Simulation summary

formula	space group	system	theory	ionization energy [eV]
tetragonal CdZn3Se4(100) surface	P-4m2	Zn2Se2-terminated, with CdZnSe2 beneath, from the bulk band edges	HSE	6.3
rhombohedral Bi2NiTiO6(11-20) surface	R3	O-terminated, with half a plane of O and O beneath, from the bulk band edges	r2SCAN+U	6.2
RbVO3	Pbcm	(100) surface, ending in Rb over O, from the bulk band edges	r²SCAN	5.4
cubic Sr6HfO8(210) surface	Fm-3m	terminated by Sr2O2 (out of Sr4O2), with O beneath, from the bulk band edges	HSE	5.3
monoclinic Zn2Si2AsP3(11-1) surface	C2	ZnSiAsP-terminated, with ZnP beneath, from the bulk band edges	r²SCAN	5.5
monoclinic bismuth nickelate(121) surface	P21/m	terminated by 3 O, with O beneath, from the bulk band edges	r2SCAN+U	6.3
monoclinic InWO4(001) surface	P21/c	O-terminated, with O and InW beneath, from the bulk band edges	HSE	5.0
CaWO4	P2/c	(11-1) surface, ending in O over O and O, from the bulk band edges	r²SCAN	7.7
Sr5Cu2O8	I4/mmm	(101) surface, ending in half a plane of O over 2 Sr, from the bulk band edges	HSE	5.8
Y3BiO3	C2/m	(001) surface, ending in Y over O, from the bulk band edges	HSE	2.1
half-Heusler yttrium palladium bismuthide(110) surface	F-43m	YPdBi-terminated, with YPdBi beneath, from the bulk band edges	HSE	3.6
rhombohedral BaTa2O3(PO4)2(11-20) surface	R-3m	terminated by half a plane of O, with BaTa2O5P2 beneath, from the bulk band edges	HSE	7.6